| crystal | case | functional | remark | result |
|---|---|---|---|---|
| F/Si(110) at a coverage of one F on every top-layer Si atom | etch step H(g) → H (on the site's own Si), with none of the surface's bonds parted (the first reaction of H• near the Si-Si chain bond of (*Si)(*SiF)2SiF), in-plane cell area of 1.25 nm² | r2SCAN+rVV10 | its k-points omit Γ, so the gap may be too wide | computed gap of the thin slab with its surface states (before the step) 2.00 eV; computed gap of the thin slab with its surface states (with the products adsorbed) 0.59 eV |
| a-Si3N4 surface model with 4.3 NH2 sites and 4.3 NH sites per nm² | etch step (*N)2(*NH)SiF + HF(g) → (*N)(*NH)SiF2 + *NH (HF breaking the Si-N back bond (to *N), with a neighbouring group of the surface as the proton's relay), at the Si atom initially bonded to one F (1.61 Å) and three N (1.70, 1.78, 1.82 Å), 1.82 Å bond cleaved, 1.16 nm² surface cell | HSE06-D3(BJ)//r2SCAN+rVV10 | its edge-sharing tetrahedra may be unusually reactive; one patch of a glass that a learned potential made; one site of one small amorphous model; the surface is metastable, as it has a lower form | computed gap of the thin slab with its surface states (with the products adsorbed) 4.77 eV |
| OH-terminated α-cristobalite SiO2(101) with 4.9 OH nm⁻² as single silanols | reaction O-Zr(NEtMe)3* + H → O-Zr(NEtMe)2(NMeCHMe)* + H2 (hydrogen abstraction by a radical; following O-H* + Zr(NEtMe)4 → O-Zr(NEtMe)3* + HNEtMe; the grafted Zr is bonded to one O and one OH of the surface), simulation cell of area 1.63 nm² | r2SCAN+rVV10 | - | computed gap of the thin slab with its surface states (before the step) 3.58 eV; computed gap of the thin slab with its surface states (after the step, with any gaseous product gone) 1.53 eV |
| H/Ge(111) at a coverage of one H on every top-layer Ge atom | etch step (*Ge)SiH2(OH) + HF(g) + H2O(g) → *GeH + H2O(g) + SiH2F(OH)(g) (HF breaking the last Si-Ge back bond, with H2O as the proton's relay), in-plane cell area of 1.25 nm² | r2SCAN+rVV10 | its k-points omit Γ, so the gap may be too wide | computed gap of the thin slab with its surface states (before the step) 1.48 eV; computed gap of the thin slab with its surface states (after the step, with any gaseous product gone) 1.49 eV |
| a-InGaZnO4 slab with a surface OH concentration of 6.9 per nm² | reaction O-H* + SnBr4 → O-SnBr3* + HBr (first ligand exchange), simulation cell of area 1.16 nm² | HSE06-D3(BJ)//r2SCAN+rVV10 | one patch of a glass that a learned potential made; other bonds change too | computed gap of the thin slab with its surface states (after the step, with any gaseous product gone) 2.84 eV; highest occupied level of the slab (after the step, with any gaseous product gone, relative to vacuum) -7.64 eV; lowest unoccupied level of the slab (after the step, with any gaseous product gone, relative to vacuum) -4.80 eV |
| hydroxylated α-Al2O3(1-102) with 4.1 μ1-OH and 4.1 μ-OH per nm² | etch step *Al + *OH + HCl(g) + H2O(g) → *Al-Cl + H2O(g) + H2O(g) (HCl turning OH into H2O, with H2O as the proton's relay), in-plane cell area of 1.22 nm² | r2SCAN+rVV10 | - | computed gap of the thin slab with its surface states (before the step) 5.19 eV |
| Si0.5Ge0.5(100) with coadsorbed OH (on every dimer Si) and H (on every dimer Ge) in an alternating-side pattern along the row | etch step (*Ge)(*GeH)(*Si)Si(OH) + HF(g) + H2O(g) → (*Ge)(*Si)SiF(OH) + *GeH2 + H2O(g) (HF breaking the Si-Ge dimer bond, with H2O as the proton's relay), Si site with initial bond lengths Si–O 1.66 Å, Si–Si 2.36 Å, Si–Ge 2.40 and 2.46 Å, cleavage of the 2.46 Å bond, 1.22 nm² surface cell | HSE06-D3(BJ)//r2SCAN+rVV10 | its k-points omit Γ, so the gap may be too wide; one random arrangement of the alloy | computed gap of the thin slab with its surface states (before the step) 1.89 eV; highest occupied level of the slab (before the step, relative to vacuum) -4.99 eV; lowest unoccupied level of the slab (before the step, relative to vacuum) -3.10 eV; computed gap of the thin slab with its surface states (after the step, with any gaseous product gone) 1.96 eV; highest occupied level of the slab (after the step, with any gaseous product gone, relative to vacuum) -5.09 eV; lowest unoccupied level of the slab (after the step, with any gaseous product gone, relative to vacuum) -3.12 eV |
| amorphous Si2N2O with 1.7 NH2, 3.4 OH and 3.4 NH per nm² | etch step (*N)(*O)2Si(NH2) + HF(g) + HF(g) → (*O)2SiF(NH2) + *NH + HF(g) (HF breaking the Si-N back bond, with a second HF as the proton's relay), at the Si that starts bonded to O at 1.63, O at 1.64, N at 1.71 and N at 1.72 Å, whose 1.72 Å bond breaks, 1.18 nm² cell | r2SCAN+rVV10 | one patch of a glass that a learned potential made; one site of one small amorphous model; the surface is metastable, as it has a lower form | computed gap of the thin slab with its surface states (before the step) 4.44 eV |
| AlN(10-10) surface with one NH2 bonded to each topmost Al atom and one H to each topmost N atom | reaction N-AlMeCl* + H → N-AlCl* + CH4 (ligand's removal by a hydrogen atom; following N-H* + AlMe2Cl → N-AlMeCl* + CH4; the grafted Al is bonded to one N and one NH2 of the surface), simulation cell of area 0.93 nm² | r2SCAN+rVV10 | - | computed gap of the thin slab with its surface states (before the step) 4.19 eV; computed gap of the thin slab with its surface states (at the transition state) 1.23 eV; computed gap of the thin slab with its surface states (after the step, with any gaseous product gone) 1.68 eV |
| GaN(10-10), with one NH2 on each top Ga and one H on each top N | reaction NH2* + HCOOH → O2CH* + NH3 (surface group's replacement), 0.99 nm² cell | HSE06-D3(BJ)//r2SCAN+rVV10 | the saddle covers only a later part of the step | computed gap of the thin slab with its surface states (at the transition state) 3.58 eV |